Calculated properties

Formula, Space group, Method, Result, experimental value
Ag₂Sm₃Ba₂NaO₁₀, Amm2, r²SCAN, density 7.10 g/cm³; energy above competing phases 16 meV/atom, -
tritin tetroxide, P2₁/c, r²SCAN, density 5.94 g/cm³; energy above competing phases 15 meV/atom; cohesive energy 4.61 eV/atom, -
OsRu₂W, Cmcm, r²SCAN, density 16.87 g/cm³; energy above competing phases -1 meV/atom; cohesive energy 7.22 eV/atom; states at Fermi level 0.87 per eV per atom, -
Mg2SnTe2I2, R-3m, r2SCAN+rVV10, density 5.07 g/cm³; energy above competing phases 42 meV/atom; cohesive energy 3.00 eV/atom, -
MoTi₄B₂HTe, P4/mbm, r²SCAN, density 6.23 g/cm³; energy above competing phases 114 meV/atom; cohesive energy 5.19 eV/atom; states at Fermi level 0.41 per eV per atom, -
Zr4N5, R-3m, r²SCAN, density 6.51 g/cm³; energy above competing phases 88 meV/atom; cohesive energy 6.95 eV/atom; states at Fermi level 0.19 per eV per atom, -
BaMn2As2, I4/mmm, r2SCAN+rVV10, density 5.75 g/cm³; energy above competing phases -183 meV/atom; cohesive energy 4.05 eV/atom, -
Zn₂AsO₅H, Pnnm, r²SCAN, density 4.45 g/cm³; energy above competing phases -21 meV/atom; cohesive energy 3.97 eV/atom, "density = 4.43 g/cm³ (adamite, natural, Mapimi)"
W₅Mg₃Na₂N₁₀, R3m, r²SCAN, density 9.57 g/cm³; energy above competing phases -2 meV/atom; cohesive energy 5.63 eV/atom; states at Fermi level 0.15 per eV per atom, -
Zr₂₄Na₁₁N₃₆, P3̄1m, r²SCAN, density 5.24 g/cm³; energy above competing phases 30 meV/atom; cohesive energy 6.09 eV/atom; states at Fermi level 0.21 per eV per atom, -
HgTa2O6, Pbcn, r²SCAN, density 9.36 g/cm³; energy above competing phases 36 meV/atom; cohesive energy 6.20 eV/atom, -
CuLiO₂, P2₁/c, r2SCAN+U, density 4.67 g/cm³; energy above competing phases 26 meV/atom, -
ordered Ge₀.₁₂₅Si₀.₈₇₅C, F4̄3m, r²SCAN, density 3.60 g/cm³; energy above competing phases 52 meV/atom; cohesive energy 6.30 eV/atom, -
CdI2-type palladium ditelluride, -, r2SCAN+D4, density 8.15 g/cm³; energy above competing phases -52 meV/atom; states at Fermi level 0.47 per eV per atom, "density = 8.3 g/cm³ (Cd(OH)2 (C6) type, single crystal, X-ray density)"
CuHg6Zn8CmSe8S8, Cm, r2SCAN+rVV10, density 6.41 g/cm³; energy above competing phases 108 meV/atom; cohesive energy 2.91 eV/atom, -
ordered Sr₀.₅Ca₀.₅O, R3̄m, r²SCAN, density 4.30 g/cm³; energy above competing phases 28 meV/atom; cohesive energy 5.46 eV/atom, -